## CdWCl6 (P-6m2), no spin
r²SCAN+D4 results
heat of formation: -1.00 eV/atom

## RbMoF4 (Cmc21, #36)
r2SCAN results
maximum local magnetic moment: 1.59 μB
magnetization: 0.00 T
FM stabilisation energy against the most favourable competing order: -58 meV per magnetic atom

## CrBr3 (R-3)
r²SCAN+rVV10 results
density ρ: 4.58 g/cm3
E_hull (compound itself excluded from the hull): -254 meV/atom
atomization energy per atom: 3.13 eV/atom
lab value: density 4.68 g/cm³, cohesive energy 2.94 eV per atom (heats of formation)

## Rb2K4O3 (C2/m, #12)
HSE06 results
computed energy gap: 2.95 eV

## CmIrAl (Pnma, #62)
r2SCAN results
density ρ: 13.17 g/cm3
E_hull (compound itself excluded from the hull): -59 meV/atom
atomization energy per atom: 5.75 eV/atom
electronic density of states at the Fermi level N(EF): 0.58 per eV per atom

## CsK2AuO2 (Pnma, #62)
r2SCAN results
heat of formation: -1.17 eV/atom

## TiOSe (R-3m, #166)
r2SCAN results
heat of formation: -2.23 eV/atom

## Sc3Co4Al (R-3m, #166)
r2SCAN results
heat of formation: -0.31 eV/atom

## Li3InBr6 (C2/m)
DD-RSH-CAM with spin-orbit coupling results
computed energy gap: 4.72 eV

## TlCuMnS2 (P4/nmm, #129)
HSE06 results
Eg^HSE06: 0.05 eV

## ZrTaRu2 (Fm-3m, #225)
r2SCAN results
remark: the magnetic order is undecided
net magnetic moment μ: 0.08 μ_B/atom

## KAlTe2 (I4/mcm, #140)
HSEsol results
computed energy gap: 2.43 eV

## Li2HgHfF8 (I-4, #82)
r2SCAN results
net magnetic moment μ: 0.00 μ_B/atom

## Li3Tl (Pm-3m, #221)
r2SCAN results
heat of formation: -0.21 eV/atom

## LiMn2F6 (C2/c, #15)
r2SCAN results
net magnetic moment μ: 0.00 μ_B/atom

## Sr2Pt2In (C2/c, #15), element: H
r2SCAN results
computed energy gap Eg of the hydrogen-filled host: 0.00 eV

## Ti2FeCoAs2 (Immm)
r2SCAN results
density ρ: 7.00 g/cm3
E_hull (compound itself excluded from the hull): 111 meV/atom
atomization energy per atom: 4.76 eV/atom
electronic density of states at the Fermi level N(EF): 0.65 per eV per atom

## NiTeSe (P21/c)
r2SCAN results
heat of formation: -0.27 eV/atom

## Cs3Ag3P2 (R-3m)
HSE06 results
net magnetic moment μ: 0.00 μ_B/atom

## Cs5Bi3B2S10 (P2/m, #10)
r²SCAN+rVV10 results
density ρ: 4.66 g/cm3
E_hull (compound itself excluded from the hull): 23 meV/atom
atomization energy per atom: 3.70 eV/atom

## Hf (P6/mmm)
r2SCAN results
bulk modulus B0: 112 GPa
lab value: Hf (hcp, P63/mmc): bulk modulus 109 GPa

## FeRuIr (Amm2, #38)
r2SCAN results
density ρ: 14.51 g/cm3
E_hull (compound itself excluded from the hull): 118 meV/atom
atomization energy per atom: 6.04 eV/atom
electronic density of states at the Fermi level N(EF): 0.67 per eV per atom

## NbS2Cl2 (C2/m)
PBE results
computed energy gap: 1.57 eV

## Zn4BeTe5 (I-4, #82)
r²SCAN+rVV10 results
volume per atom: 26.9 Å³ per atom